First-principles data

Calculations on chromium antimony triselenide (Pnma, No. 62) with r2SCAN+rVV10 yield a mean phonon frequency (Cr) of 222 cm-1, a mean phonon frequency (Sb) of 104 cm-1 and a mean phonon frequency (Se) of 148 cm-1. With DFT (r2SCAN), we obtain for zinc tantalate (Pbcn, No. 60) a mean phonon frequency (Zn) of 164 cm-1, a mean phonon frequency (Ta) of 172 cm-1 and a mean phonon frequency (O) of 459 cm-1.